Computed values

amorphous Ta2O5 surface with an OH density of 4.7 nm⁻², MoO2Cl2 adsorbed on a full inhibitor layer of butylphosphonic acid (bound by BuPO3H2 + OH* → PC4H10O3* + H2O; 4.7 per nm²), less one molecule per cell,, 1.27 nm² cell, gas at 10 Pa / transition-state theory on ωB97M-V//r2SCAN+rVV10 (remark: not checked against measurements; one patch of a glass that a learned potential made; the reference layer relaxed to a lower form; the slab has a lower form; with estimated vibrations) / log₁₀ of the equilibrium fractional surface coverage of the undissociated molecule at 400 °C, reactions excluded: -4.1
amorphous HfO2 surface with an OH density of 6.7 nm⁻², MoO2Cl2 adsorbed on a full inhibitor layer of ethanol (bound by EtOH + OH* → C2H5O* + H2O; 5.9 per nm²), 1.19 nm² cell, gas at 10 Pa / transition-state theory on r2SCAN+rVV10 (remark: not checked against measurements; one patch of a glass that a learned potential made; with estimated vibrations) / log₁₀ of the equilibrium fractional surface coverage of the undissociated molecule at 400 °C, reactions excluded: -9.3
TiN(111) covered by a complete O layer continuing the N sublattice, with H on one third of the O atoms, (ethylcyclopentadienyl)(pyrrolyl)ruthenium adsorbed, 0.93 nm² cell, gas at 10 Pa / transition-state theory on rev-vdW-DF2//r2SCAN+rVV10 (remark: not checked against measurements) / log₁₀ of the equilibrium fractional surface coverage of the undissociated molecule at 250 °C, reactions excluded: -3.4
amorphous Al2O3 surface with an OH density of 7.2 nm⁻², MoOCl4 adsorbed on a full inhibitor layer of aniline (bound by aniline + OH* → C6H6N* + H2O; 4.5 per nm²), 1.11 nm² cell, gas at 10 Pa / transition-state theory on optB88-vdW//r2SCAN+rVV10 (remark: not checked against measurements; one patch of a glass that a learned potential made; the adsorbed precursor is ionized, so this holds only at about one per cell; the slab has a lower form; with estimated vibrations) / log₁₀ of the equilibrium fractional surface coverage of the undissociated molecule at 400 °C, reactions excluded: -6.6
amorphous Si3N4 with 4.3 NH2 and 4.3 NH per nm², Mo(CO)6 adsorbed on a full inhibitor layer of acetylacetone (enol) (bound by Hacac + NH2* → C5H7O2* + NH3; 3.4 per nm²), 1.16 nm² cell, gas at 10 Pa / transition-state theory on r2SCAN+rVV10 (remark: not checked against measurements; one patch of a glass that a learned potential made; the slab has a lower form; with estimated vibrations) / log₁₀ of the equilibrium fractional surface coverage of the undissociated molecule at 250 °C, reactions excluded: -8.4
a-SiO2 surface terminated by 4.1 Si-CH3 nm⁻², (cyclopentadienyl)tris(dimethylamido)hafnium adsorbed, 1.45 nm² cell, gas at 10 Pa / transition-state theory on rev-vdW-DF2//r2SCAN+rVV10 (remark: not checked against measurements; one patch of a glass that a learned potential made; the slab may have a lower form) / log₁₀ of the equilibrium fractional surface coverage of the undissociated molecule at 250 °C, reactions excluded: -8.9
Si(100) (2×1) reconstructed surface with every dimer atom capped by one H, tricarbonyl(2,3-dimethylbutadiene)ruthenium adsorbed, 1.18 nm² cell, gas at 10 Pa / transition-state theory on optB88-vdW//r2SCAN+rVV10 (remark: not checked against measurements) / log₁₀ of the equilibrium fractional surface coverage of the undissociated molecule at 250 °C, reactions excluded: -7.7
bare Ru(0001), (1-ethyl-1,4-cyclohexadiene)(ethylbenzene)ruthenium adsorbed on a full inhibitor layer of 3-hexyne (bound by hexyne → C6H9* + ½ H2; 3.2 per nm²), 1.57 nm² cell, gas at 10 Pa / transition-state theory on optB88-vdW//r2SCAN+rVV10 (remark: not checked against measurements; with estimated vibrations) / log₁₀ of the equilibrium fractional surface coverage of the undissociated molecule at 250 °C, reactions excluded: -6.8